Calculated properties

Calculations on β-mercury(II) iodide with DFT-HSE06 yield a calculated band gap of 2.55 eV. When it is measured, the band gap is 2.39 eV (β). Calculations on Si5TeO12 [C2, No. 5] with DFT-HSE06 yield a calculated band gap of 5.70 eV. With optB86b-vdW, we obtain for chlorosilane [Cmc2_1, No. 36] a calculated band gap of 5.29 eV. With DFT-r2SCAN, we obtain for Cs3BiF6 [P4_2/m, No. 84] a calculated band gap of 4.99 eV. With DFT-HSE06, we obtain for Li7N2Cl [P-3m1, No. 164] a calculated band gap of 2.60 eV. With DFT-HSE06, we obtain for MgAlSiN3 [Cc] a calculated band gap of 5.53 eV. Calculations on AgZnSi3P5 [P1, No. 1] with DD-r2SCANH with spin-orbit coupling yield a calculated band gap of 1.70 eV. With DFT-HSE06, we obtain for MgGaSe2Br [I-42d] a calculated band gap of 2.73 eV. With DFT-HSE06, we obtain for BaSnB2Se6 [R-3] a calculated band gap of 1.44 eV. Calculations on Mg2CdSb2 [P-3m1, No. 164] with DFT-HSE06 yield a calculated band gap of 0.00 eV. Calculations on Mg2BeN2 [Ibam, No. 72] with HSEsol yield a calculated band gap of 4.66 eV. With DFT-PBE, we obtain for CaAl2C2 [P-3m1] a calculated band gap of 0.82 eV.